Calculated properties

When Tl2USnSe4 (P2/m, no. 10) is calculated with r2SCAN+rVV10, the electron mass (at 8° from [10−1]) is 0.82 m_e, the electron mass (along b) is 2.6 m_e and the electron mass (at 4° from [101]) is 11 m_e.

When K2CoH5 (P4/mmm, no. 123) is calculated with r2SCAN, the electron mass (along c) is 0.27 m_e.